Calculations on dolomite-type MgSn(BO3)2 with DFT (r2SCAN) yield a bulk elastic modulus of 154 GPa. Calculations on Ag2CdBr4 in #121 with r2SCAN+rVV10 yield a bulk elastic modulus of 18 GPa. With DFT (r2SCAN), we obtain for Zr2NiGe in #11 a bulk elastic modulus of 140 GPa. Calculations on orthorhombic zinc germanium nitride in #33 with DFT (r2SCAN) yield a bulk elastic modulus of 186 GPa. Calculations on Hg3Ga2S6 in #146 with r2SCAN+rVV10 yield a bulk elastic modulus of 42 GPa. With DFT (r2SCAN), we obtain for Sc5Te2 in #63 a bulk elastic modulus of 70 GPa. With DFT (r2SCAN), we obtain for Au2RhSn in P4/mmm a bulk elastic modulus of 160 GPa. With DFT (r2SCAN), we obtain for Pr2Mo4O15 in #2 a bulk elastic modulus of 54 GPa.